CCSD(T)//ωB97X-D3(BJ) gives the gas-phase dissociative ionization e⁻ + SiMe3(OH) → SiMe3 + OH⁺ + 2 e⁻ (remark: not checked against measurements) a thermochemical threshold energy at 0 K of 18.55 eV.
B2GP-PLYP-D3(BJ)//ωB97X-D3(BJ) gives the gas-phase dissociative ionization e⁻ + SnH2Me → SnHMe⁺ (rearranged) + H + 2 e⁻ (remark: not checked against measurements) a thermochemical threshold energy at 0 K of 9.00 eV.
r2SCAN-D4//ωB97X-D3(BJ) predicts that the gas-phase electron–CdF2 collision process yielding the CdF⁺ fragment ion, a neutral F atom and 2 free electrons (remark: not checked against measurements) has a thermochemical threshold energy at 0 K of 13.57 eV.
ωB97M-V//ωB97X-D3(BJ) predicts that the gas-phase dissociative electron attachment e⁻ + GeH(NMe2) → Ge(NMe2)⁻ + H (remark: not checked against measurements; a ground state's spin is unsure) has a thermochemical threshold energy at 0 K of 2.68 eV.
B2GP-PLYP-D3(BJ)//ωB97X-D3(BJ) predicts that the gas-phase dissociative electron attachment e⁻ + nHexNH2 → CH3CH2CH2CH2CH2CH2 + NH2⁻ (parent molecule: hexylamine) (remark: not checked against measurements) has a thermochemical threshold energy at 0 K of 2.88 eV.
B2GP-PLYP-D3(BJ)//ωB97X-D3(BJ) gives the gas-phase dissociative electron attachment e⁻ + HMe-amd → CH3NC(CH3)NH + CH3⁻ (parent molecule: N,N'-dimethylacetamidine) (remark: not checked against measurements) a thermochemical threshold energy at 0 K of 3.41 eV.
B2GP-PLYP-D3(BJ)//ωB97X-D3(BJ) gives the gas-phase dissociative ionization e⁻ + Mn(OH)2 → Mn(OH)⁺ + OH + 2 e⁻ (remark: not checked against measurements) a thermochemical threshold energy at 0 K of 11.81 eV.
r2SCAN-D4//ωB97X-D3(BJ) predicts that the gas-phase ion-pair formation e⁻ + Mo(CF3)Cl5 → Mo(CF3)Cl4⁺ (rearranged) + Cl⁻ + e⁻ (remark: not checked against measurements) has a thermochemical threshold energy at 0 K of 6.67 eV.
CCSD(T)//ωB97X-D3(BJ) gives the gas-phase ion-pair formation e⁻ + AlMe2Et → AlMeEt⁺ + CH3⁻ + e⁻ (remark: not checked against measurements) a thermochemical threshold energy at 0 K of 9.59 eV.
r2SCAN-D4//ωB97X-D3(BJ) predicts that the gas-phase dissociative ionization e⁻ + SiHMe3 → SiMe3 + H⁺ + 2 e⁻ (remark: not checked against measurements) has a thermochemical threshold energy at 0 K of 17.41 eV.
CCSD(T)//ωB97X-D3(BJ) predicts that the gas-phase dissociative ionization e⁻ + SnH2Me → SnH2⁺ (as loosely held pieces) + CH3 + 2 e⁻ (remark: not checked against measurements) has a thermochemical threshold energy at 0 K of 9.44 eV.
CCSD(T)//ωB97X-D3(BJ) predicts that the gas-phase electron-impact dissociative ionization CClI3 + e⁻ → Cl⁺ + CI3 + 2e⁻ has a thermochemical threshold energy at 0 K of 15.65 eV.